DFT results

PBEsol on rescaled r2SCAN geometries gives S migration by the interstitial mechanism in WC (P-6m2) (at rest S takes a site of C and pushes that atom out) (remark: not checked against measurements; the small cell strains the saddle, raising its energy; a lower path may have been missed) a migration energy E$_{m}$ within the (001) plane excluding ZPE of 3.93 eV and an activation energy for migration in the (001) plane including r2SCAN zero-point energy of 3.90 eV.
r2SCAN ΔSCF gives an O atom (neighbours Zn at 1.93 Å (which has 4 O), Zn at 1.96 Å (4 O), Ga at 2.00 Å (5 O), Ga at 2.08 Å (5 O); 2.51 Å from the defect) at interstitial H (charge -1; as H on metal; nearest metals Ga at 1.6 Å, Zn at 2.3 Å, Zn at 2.4 Å, Ga at 2.7 Å and Zn at 3.1 Å) in a-In–Ga–Zn–O with cation ratio In:Ga:Zn = 1:3:2 (remark: not checked against measurements; a learned potential made the glass; usually not the lowest form at this charge; without the cell's charged background, about 0.2 eV higher per unit of positive charge) an oxygen 1s core-level binding energy minus its mean value in the film without defects of -0.38 eV.
rev-vdW-DF2 gives an ordered monolayer of the alcohol C10H5F17O (R-OH → RO* + H*, R = 1H,1H,2H,2H-perfluorodecyl, H* on a surface anion) on bare rutile TiO$_{2}$(110) (2.61 molecules per nm², 1 per cell) (remark: not checked against measurements; sensitive to the slab's thickness) an average reaction energy per adsorbate (uncoated surface and gas as reference, negative = favourable) of -1.78 eV and a reaction energy per unit area relative to the uncoated surface and gas-phase molecules (negative = favorable) of -4.7 eV/nm².
DFT-r2SCAN predicts that a Ni interstitial in monoclinic HfO$_{2}$ (P2$_{1}$/c) (net spin 1 μB at charge +1 and 0 μB at charge 0) (remark: this method missed its lab check) has a (0/+) donor level above the valence band of 3.33 eV and a (0/+) donor level below the conduction band of 1.25 eV.
ωB97X-D3(BJ) predicts that the reactant complex of the gas-phase abstraction Ta(CH3)3Cl2 + Br → Ta(CH2)(CH3)2Cl2 + HBr (doublet) has a carbon–hydrogen distance for the bond that the reaction cleaves of 1.10 Å, a MBO(C–H) for the bond broken during the reaction of 0.93, a Br–H distance (bond formed in the reaction) of 2.94 Å and a Mayer bond order of the Br–H bond formed in the reaction of 0.00.
transition-state theory on PBEsol with r2SCAN+rVV10's prefactor gives Bi/Al(111) (single adatom, B step, triangular microfacet) (remark: the same calculation in r2SCAN+rVV10 missed its lab check on barriers) a k$_{edge}$ per path for hopping along the step foot (T = 25 °C) of 270 s⁻¹, a k$_{edge}$ per path for hopping along the step foot (T = 100 °C) of 23000 s⁻¹, a k$_{edge}$ per path for hopping along the step foot (T = 250 °C) of 3.5e+06 s⁻¹ and a k$_{edge}$ per path for hopping along the step foot (T = 400 °C) of 5.7e+07 s⁻¹.
ωB97M-V with measured sublimation enthalpies gives the reaction WH2Cp2(g) + 4 CH3OH(g) → W(s) + 5 C2H4(g) + 4 HCHO(g) (remark: this method missed its lab check) a 298 K reaction enthalpy of 3.60 eV.
harmonic transition-state theory on r2SCAN+rVV10//rev-vdW-DF2 gives the reaction Hf(cyclo[CCHCHCHCH])(N(CH3)2)3* → Hf(N(CH3)2)3* + cyclo[CCHCHCHCH]* on Si-terminated HfSi(210) (axes b < c < a) (remark: the same calculation in rev-vdW-DF2 missed its lab check on barriers) a log10(k$_{rev}$/s⁻¹) at 300 °C, per site at unit coverages of -0.2.
PBEsol on r2SCAN+rVV10 geometries predicts that an orthorhombic (Pca2_1) Hf$_{0.5}$Zr$_{0.5}$O$_{2}$(001) ferroelectric capacitor with Ta-terminated TaN(111) electrodes at zero bias (8 cation planes thick, ordered alloy, rock-salt TaN strained to fit the film, abrupt single-domain model, polarization counted from cubic fluorite, with 1/2 O added for each outermost cation at its top interface, polarized toward the top interface) (remark: not checked against measurements; an electrode reconstructed; an electrode reconstructed in the reference capacitor) has a top-contact Schottky barrier for electrons minus that of the stoichiometric contact of -0.64 eV.
LAK on r2SCAN geometries gives an O atom (bonded to 1 In and 3 Zn; 3.33 Å from the defect) at interstitial H (charge -1; as a hydroxyl; nearest metals Zn at 2.5 Å, Zn at 2.6 Å, Ga at 2.6 Å, Zn at 2.7 Å and Zn at 3.0 Å) in a-In–Ga–Zn–O with cation ratio In:Ga:Zn = 5:1:6 (remark: such values missed their lab check; a learned potential made the glass; it may ionize in a larger cell; metals trap two of the electrons, and in HSE06 such forms are almost never as stable as charge +1; includes a lasting rearrangement of the glass) a ¹⁷O QCC (C_Q) of -1.55 MHz.
DFT-r2SCAN gives nitrogen on the oxygen site near the interface of a-Al$_{2}$O$_{3}$ on a-InGaZnO$_{4}$ (6.6 Å into the amorphous InGaZnO4 from interface 2, at a site bonded to 2 Ga + 1 In + 1 Zn) (remark: one site in one model; a metastable level in HSE06; the glass itself may hold the carrier; includes a wider rearrangement of the stack; the same calculation in HSE06 missed its lab check) a trap energy E$_{T}$ − E$_{V}$ for the 0/-1 transition, with respect to the a-InGaZnO$_{4}$ valence band of 0.35 eV.
r2SCAN + Landauer transport gives the Co-doped Σ5 (001) twist grain boundary of fcc Ir (substituting for Ir, 1.35 solute atoms per nm²) (remark: this method missed its lab check on pure metals' clean boundaries; what a magnetic solute adds depends strongly on the functional; the functionals differ on the solute's moment; may not be converged) a specific resistance, ↑ spin channel only of 1.34 fΩ m² and an AR_↓ of 1.24 fΩ m².